Within r²SCAN, a neutral Si vacancy in Hf1 Ni9 Si2 in P4/mmm (48-atom host supercell, chemical potentials taken from the elemental phases) is found to have a formation enthalpy of 3.46 eV.

Within r²SCAN+D3(BJ), a neutral Se vacancy (site 4 of 8) in Hf1 Se8 Ta1 Ti2 in Cm (36-atom host supercell, chemical potentials taken from the elemental phases) is found to have a formation enthalpy of 2.67 eV.

A neutral Pt vacancy in Cu1 Nb1 Pt1 in P$\bar{6}$m2 (36-atom host supercell, chemical potentials taken from the elemental phases) was studied in PET-OMAD-S (machine-learned potential), where its formation enthalpy equals 2.23 eV.

Within GGA-PBEsol, a neutral Al vacancy in Al2 Pd1 Pt8 in P$\bar{1}$ (33-atom host supercell, chemical potentials taken from the elemental phases) is found to have a formation enthalpy of 3.43 eV.

A neutral Bi vacancy in As2 Bi1 Y3 in P$\bar{3}$m1 (24-atom host supercell, chemical potentials taken from the elemental phases) was studied in r²SCAN, where its formation enthalpy equals 2.58 eV.

Within GGA-PBEsol, a neutral Ca-on-Ru antisite defect in C2 Ca1 Ru2 in I4/mmm (25-atom host supercell, chemical potentials taken from the elemental phases) is found to have a formation enthalpy of 1.50 eV.

A neutral O vacancy (site 1 of 2) in Bi2 Ca1 O6 in P4$_{2}$/mnm (36-atom host supercell, chemical potentials taken from the elemental phases) was studied in MACE-MPA-0 (machine-learned potential), where its formation enthalpy equals 0.68 eV.

A neutral Sc-on-Pd antisite defect (site 3 of 5) in Pd12 Sc1 Sn3 in P4/mmm (32-atom host supercell, chemical potentials taken from the elemental phases) was studied in MACE-MPA-0 (machine-learned potential), where its formation enthalpy equals -0.56 eV.

Within HSE06, a neutral Ag-on-Sn antisite defect in Ag7 Sn1 in Fm$\bar{3}$m (32-atom supercell, Ag-rich conditions) (remark: doubtful: it includes the strain energy of another functional's geometry) is found to have a formation enthalpy of -0.01 eV.

Within LDA, a neutral Ba-on-Mn antisite defect in As2 Ba2 Mn1 O2 Zn2 in I4/mmm (36-atom host supercell, chemical potentials taken from the elemental phases) (remark: doubtful: it includes the strain energy of another functional's geometry) is found to have a formation enthalpy of -2.05 eV.

Within optB88-vdW, a neutral S vacancy (next to 1 Ag, 1 Sc and 2 Zr) in Ag1 S4 Sc1 Zr1 in Imma (28-atom host supercell, chemical potentials taken from the elemental phases) (remark: doubtful: it includes the strain energy of another functional's geometry) is found to have a formation enthalpy of 3.30 eV.

Within GGA-PBEsol, a neutral Nb-on-Ru antisite defect (site 2 of 2) in Nb5 Ru3 in P4/mmm (32-atom supercell, Ru-rich conditions) is found to have a formation enthalpy of -0.38 eV.

Within r²SCAN, a neutral Sc vacancy (12-fold site) in Sc4CoSb in C2/c (24-atom cell, from the pure elements) is found to have a formation enthalpy of 2.05 eV.

The neutral N interstitial in Cs1 O6 Te2 in Fd$\bar{3}$m (36-atom host supercell, chemical potentials taken from the elemental phases) was studied in GGA-PBEsol, where its formation enthalpy equals 2.54 eV.

A neutral B interstitial in USiSe in I4/mmm (30-atom cell, from the pure elements) was studied in GGA-PBEsol, where its formation enthalpy equals 0.92 eV.

Within r²SCAN+D3(BJ), a neutral Se vacancy (site 1 of 4) in Hf1 S4 Se4 Sn3 in P3m1 (36-atom host supercell, chemical potentials taken from the elemental phases) is found to have a formation enthalpy of 1.59 eV.